Computed values

* orthorhombic scandium gallium nitride (ScGa2N3) (space group #36): DFT-LDA calculated minimum direct band gap 2.514 eV
* rhombohedral LaAlO3, W(Al), 1 in every 8 substituted: MS-PBEl total spin moment per cell 3.001 μB
* ScAl2GaO6 (space group R3): GGA-PBEsol cell volume per atom 9.6 Å^3/atom
* Fe4Al3 intermetallic, (001)-oriented film, t_film ≈ 10 Å, surface ∥ parent {100}_cubic: HSE calculated band gap 0.00 eV
* trigonal CoPdCuSn intermetallic (space group #156), (11-20) surface, film 7.8 angstroms in thickness: r²SCAN maximum local spin moment 2.000 μB
* tetragonal yttrium copper manganese germanide (YCuMnGe2) (space group #119), neutral v(Ge), 25 atoms per supercell, pure elements as reference: HSE (remark: doubtful: it includes the strain energy of another functional's geometry) defect formation enthalpy ΔHf 1.07 eV
* orthorhombic potassium phosphide (KP) (space group #19), (100) surface, film 9.0 angstroms in thickness: PET-OMAD-S (machine-learned potential) surface energy per unit area 0.41 J/m^2
* monoclinic As1 Cd1 Ge1 P1(010) (space group #9), film 16.5 angstroms in thickness: PBEsol+D3(BJ) calculated minimum direct band gap 0.917 eV
* filled skutterudite Co4SnSb12, neutral Sb(Co), supercell size: 34 atoms: HSE density of electronic states g(E) within roughly 0.4 eV on either side of the Fermi level 0.287 states/eV per atom
* hexagonal platinum silicide (Pt2Si3) (space group #194), Bi(Si) (6-fold site), doped with 2.38% bismuth: r2SCAN+SOC density of electronic states g(E) within roughly 0.4 eV on either side of the Fermi level 0.267 states/eV per atom
* cubic TaW intermetallic (space group #227): GGA-PBEsol density of electronic states g(E) within roughly 0.2 eV on either side of the Fermi level 0.701 states/eV per atom, average vF 6.905 10⁵ m/s
* MgAl2Se3S (space group Cm): TM cell volume per atom 23.8 Å^3/atom
* tetragonal RhPtCu6 intermetallic (space group #123), Pd(Rh), 1 in every 4 substituted: PET-OMat-S (machine-learned potential) ΔE_sub -0.61 eV
* NaCl-type InP, Fe(In), doped with 6.25% iron: PBEsol+DMFT maximum PM-phase persistent d-shell moment 0.581 μB, largest equal-time local magnetic moment of any d shell 1.756 μB
* tetragonal Ta8Sn intermetallic (space group #139), (100) surface, film 14.7 angstroms in thickness: HSE (remark: doubtful: it includes the strain energy of another functional's geometry) surface energy per unit area 3.18 J/m^2
* beta-ZnP2 (space group #14), Hg(Zn) (site 2 of 2), 1 in every 16 substituted: OFR2 (remark: doubtful: it includes the strain energy of another functional's geometry) ΔE_sub 0.92 eV
* cubic cesium potassium rhodium chloride (Cs2KRhCl6) (space group #225), (110) surface, film 14.9 angstroms in thickness: HSE calculated minimum direct band gap 3.113 eV
* rhombohedral Ag3Cu7 intermetallic (space group #166): PET-OMAD-S (machine-learned potential) formation energy 0.09 eV per atom
* Pd2AgCu3 (space group P4/mmm), (101) surface, 11.4 Å film: r²SCAN density of electronic states g(E) within roughly 0.2 eV on either side of the Fermi level 0.269 states/eV per atom
* ZrP (space group R3m), neutral P vacancy (site 1 of 2), 28-atom cell, P-rich: GGA-PBEsol defect formation enthalpy ΔHf 3.76 eV
* alpha-AgGaO2, Al(Ag), 1 in every 7 substituted: HSE (remark: doubtful: it includes the strain energy of another functional's geometry) ΔE_sub -0.75 eV
* güggenite (MgCu2O3): HSE density of electronic states g(E) within roughly 0.4 eV on either side of the Fermi level 0.253 states/eV per atom
* rhombohedral lithium indium selenide (LiInSe2) (space group #166), (10-10) surface, film 6.7 angstroms in thickness: DFT-LDA conduction band minimum below the vacuum level 4.82 eV
* rhombohedral SrMg2Pt intermetallic (space group #160), In(Mg) (site 2 of 2), doped with 25% indium: r²SCAN density of electronic states g(E) within roughly 0.4 eV on either side of the Fermi level 0.519 states/eV per atom
* monoclinic Pt1 S5 Se1 Sn2 (space group #8): r2SCAN+D3(BJ) formation energy -0.57 eV per atom
* cubic C1 Sc6 Si2(111) (space group #225), film 10.0 angstroms in thickness: HSE density of electronic states g(E) within roughly 0.2 eV on either side of the Fermi level 0.675 states/eV per atom
* orthorhombic Mg4La2PtAg intermetallic (space group #38), (010) surface, film 6.6 angstroms in thickness: r²SCAN WF 3.17 eV
* monoclinic Br2 Pb3 S2(001) (space group #12), film 7.6 angstroms in thickness: sX-LDA calculated minimum direct band gap 2.058 eV
* AgIn (space group P6/mmm), neutral Ag-on-In antisite (site 1 of 2), 36-atom cell: r²SCAN density of electronic states g(E) within roughly 0.4 eV on either side of the Fermi level 0.335 states/eV per atom
* tetragonal La2Ir3PdAl4 intermetallic (space group #115): DFT-LDA density of electronic states g(E) within roughly 0.4 eV on either side of the Fermi level 0.654 states/eV per atom
* hexagonal yttrium platinum boride (YPt6B2) (space group #191), neutral v(B), 54 atoms per supercell, pure elements as reference: r²SCAN defect formation enthalpy ΔHf 1.44 eV
* trigonal In6 N1 P5 (space group #156), Si(N), 1 in every 4 substituted: MS1 (remark: doubtful: the moment doesn't fit the electron count, so bands are partly filled on this k-mesh) total spin moment per cell 1.164 μB, maximum local spin moment 0.162 μB